1. ZnSnCd2O4 (No. 44): GGA-PBEsol calculated band gap 0.0 eV
2. Ni3Pd3Co4 (No. 156), -2% uniaxial strain parallel to [11-20]: EAM (force field) volume 12 Å³ per atom
3. Ca3FeNb2O9 (P-3m1): LDA (remark: doubtful: the run may have ended in a false, metastable or unconverged electronic or spin state) net moment 0.3 μB per atom
4. Ta2Re2S3Te5 (P3m1): rVV10 volume 24 Å³ per atom
5. CrLaCl2F4 (No. 139), spins antiparallel between neighbouring (101) planes: HSE largest spin moment on one atom 2.877 μB
6. TiCdO3 (No. 62): GGA-PBEsol onset of strong absorption (10 per μm) 2.590 eV, reflectance at 589 nm 26.71 %, refractive index at 589 nm 3.139, extinction coefficient at 589 nm 0.000, refractive index at 193 nm 1.999
7. Ni3PdFeRe3 (No. 99): GGA-PBEsol volume 13 Å³ per atom
8. Fe4PbAs10O22 (No. 2), -1% (001) biaxial strain: rVV10 (remark: not the ground state) lowest optical phonon at the zone centre (negative if imaginary) 36.23 cm⁻¹
9. PbAl2Co2 (No. 164): HSE density of states within about 0.2 eV of the Fermi level 0.429 states/eV per atom
10. BiCaBaBr (No. 166), -4.5% strain along the [1-100] axis, no transverse cell relaxation: WC mean electron mass 0.22 electron masses
11. ordered LaYO2I1.5Br0.5 (No. 107): r²SCAN+D3(BJ) energy of formation -3.3 eV per atom
12. davemaoite (CaSiO3) (No. 221), 3 GPa: GLLB-SC calculated smallest direct gap 8.427 eV
13. Sn3Ni2Ag7 (No. 156): PET-OMat-S (machine-learned potential) volume 19 Å³ per atom
14. Ni4AgPdSn8 (C2/m): HSE density of states within about 0.4 eV of the Fermi level 0.277 states/eV per atom
15. Pt3Sc2Ca (No. 123), +1.5% uniaxial strain parallel to [001]: r²SCAN lattice constant a 3.304 Å, lattice constant c 10.45 Å, density 10.41 g/cm³, mean distance to the nearest neighbour 2.841 Å, shortest distance from Pt to its first shell of neighbours 2.761 Å, longest distance from Pt to its first shell of neighbours 3.304 Å
16. ordered CsCuCdSe1.5S0.5 (No. 8), +0.75% uniaxial strain parallel to [100]: GGA-PBEsol mean electron mass 0.28 electron masses
17. Al2Ag3Sr (No. 191): HSE calculated band gap 0.0 eV
18. MoNbTe4 (No. 38): vdW-DF-C09 density of states within about 0.2 eV of the Fermi level 0.605 states/eV per atom
19. C2I4O2Pt2 (No. 15): rVV10 (remark: doubtful) hole mass (harmonic mean over directions) 2.000 m_e
20. RuMo2Te4 (No. 2): GGA-PBEsol energy of formation -0.3 eV per atom
21. AsCl5 (No. 12): TASK (remark: doubtful) hole mass (harmonic mean over directions) 1.939 m_e
22. C5H13Cl3N2Zn (No. 4): rVV10 energy of formation -0.4 eV per atom
23. Bi3S4 (R-3m): r²SCAN+D3(BJ) lattice constant a 4.188 Å, lattice constant c 36.15 Å, density 6.851 g/cm³, mean distance to the nearest neighbour 2.781 Å, shortest distance from Bi to its first shell of neighbours 2.723 Å, longest distance from Bi to its first shell of neighbours 2.858 Å
24. HfNi3 (Pmmn): r²SCAN bulk modulus 194 GPa
25. ReKCsBr6 (No. 216): GGA-PBEsol (remark: not the ground state) Poisson's ratio (Hill average) 0.274, longitudinal speed of sound in a polycrystal 2.107 km/s, transverse speed of sound in a polycrystal 1.175 km/s, elastic Debye temperature 122.6 K
26. Pt2NiZn (I4/mmm), spins ferromagnetic: r²SCAN volume 14 Å³ per atom
27. Nb3Ta10 (No. 2), 3 GPa: r²SCAN calculated band gap 0.0 eV
28. ZrO2 (No. 137): HSE06+BSE refractive index at 589 nm with excitons 2.337 [observed: ZrO2 (tetragonal, P42/nmc): refractive index = 2.05 (film, visible region, approximate)]
29. Au3Ni5 (No. 65): HSE12s (remark: doubtful: the cell isn't fully relaxed) volume 15 Å³ per atom
30. CoUP2 (No. 129), +2% uniaxial strain parallel to [001]: LDA net moment 0.3 μB per atom
31. Mg2GaZr (No. 139): GGA-PBEsol density of states within about 0.2 eV of the Fermi level 1.006 states/eV per atom, mean Fermi velocity 3.176 10⁵ m/s
32. AuAsS4 (C2/c): HSE density 4.435 g/cm³, mean distance to the nearest neighbour 2.214 Å, lattice constant a 8.999 Å, lattice constant b 7.578 Å, lattice constant c 8.898 Å, β of the conventional cell 99.00 °